Q: What does DFT (PBEsol) give for Ag randomly substituted for Al in aluminium (Fm3̄m) (N_defects/N_sites = 12.0/100)?
A: The root-mean-square displacement of the atoms from their lattice sites is 0.02 Å and the largest principal strain against the perfect crystal at equal volume (in any cell, uncertain by up to 2 points) is 1.3 %.

Q: What does DFT (PBEsol) give for randomly placed interstitial B atoms in Al3Sc (Pm-3m) (12.0 per 100 lattice sites)?
A: The root-mean-square displacement of the atoms from their lattice sites is 0.16 Å, the largest principal strain against the perfect crystal at equal volume (in any cell, uncertain by up to 2 points) is 1.3 %, the mean number of Al neighbors of an interstitial is 4 and the mean number of Sc neighbors of an interstitial is 2.

Q: What does DFT (PBEsol) give for Pd randomly substituted for Ir in iridium (Fm3̄m) (N_defects/N_sites = 2.9/100)?
A: The root-mean-square displacement of the atoms from their lattice sites is 0.01 Å and the largest principal strain against the perfect crystal at equal volume (in any cell, uncertain by up to 2 points) is 0.1 %.

Q: What does DFT (PBEsol) give for Cu randomly substituted for Hf in hafnium mononitride (Fm3̄m) (c = 12.0/100 per lattice site, or 24% relative to Hf sites only) (remark: the lattice partly rebuilt itself on relaxing; not fully relaxed)?
A: The root-mean-square displacement of the atoms from their lattice sites is 0.34 Å and the largest principal strain against the perfect crystal at equal volume (in any cell, uncertain by up to 2 points) is 0.8 %.

Q: What does DFT (PBEsol) give for randomly placed Ru atoms on Ta sites in Ta (Im-3m) (12.0 per 100 lattice sites)?
A: The root-mean-square displacement of the atoms from their lattice sites is 0.06 Å and the largest principal strain against the perfect crystal at equal volume (in any cell, uncertain by up to 2 points) is 0.2 %.

Task: estimate the DFT (PBEsol) result for nitrogen atoms inserted at random interstitial positions in titanium monoaluminide (P4/mmm) (N_defects/N_sites = 5.9/100).
Answer: root-mean-square displacement of the atoms from their lattice sites 0.06 Å, largest principal strain against the perfect crystal at equal volume (in any cell, uncertain by up to 2 points) 2.8 %, mean number of Al neighbors of an interstitial 2 and mean number of Ti neighbors of an interstitial 4

Task: estimate the DFT (PBEsol) result for Ge randomly substituted for Al in copper dialuminide (I4/mcm) (c = 6.2/100 per lattice site, or 9% relative to Al sites only).
Answer: root-mean-square displacement of the atoms from their lattice sites 0.04 Å and largest principal strain against the perfect crystal at equal volume (in any cell, uncertain by up to 2 points) 0.8 %

Task: estimate the DFT (PBEsol) result for Al randomly substituted for Y in Al₃Y (P6₃/mmc) (c = 6.2/100 per lattice site, or 25% relative to Y sites only).
Answer: root-mean-square displacement of the atoms from their lattice sites 0.19 Å and largest principal strain against the perfect crystal at equal volume (in any cell, uncertain by up to 2 points) 2.9 %

Q: What does DFT (PBEsol) give for Mo randomly substituted for Si in moly disilicide (I4/mmm) (5.8 per 100 lattice sites, i.e. 9% of the Si sublattice, ferromagnetic initialization) (remark: relaxed without spin)?
A: The root-mean-square displacement of the atoms from their lattice sites is 0.13 Å and the largest principal strain against the perfect crystal at equal volume (in any cell, uncertain by up to 2 points) is 1.3 %.

Task: estimate the DFT (PBEsol) result for Ti randomly substituted for Al in titanium trialuminide (I4/mmm) (D022 structure, 3.1 per 100 lattice sites (4% of the Al sites), ferromagnetic starting moments) (remark: relaxed without spin).
Answer: root-mean-square displacement of the atoms from their lattice sites 0.03 Å and largest principal strain against the perfect crystal at equal volume (in any cell, uncertain by up to 2 points) 0.5 %

Task: estimate the DFT (PBEsol) result for randomly placed Co vacancies in Co2Si (Pnma) (6.2 per 100 lattice sites, or 9% of the Co sites, begun with parallel moments).
Answer: root-mean-square displacement of the atoms from their lattice sites 0.10 Å and largest principal strain against the perfect crystal at equal volume (in any cell, uncertain by up to 2 points) 1.0 %

Q: What does DFT (PBEsol) give for Mo randomly substituted for Ta in tantalum heminitride (P3̄m1) (c = 12.1/100 per lattice site, or 18% relative to Ta sites only)?
A: The root-mean-square displacement of the atoms from their lattice sites is 0.05 Å and the largest principal strain against the perfect crystal at equal volume (in any cell, uncertain by up to 2 points) is 0.2 %.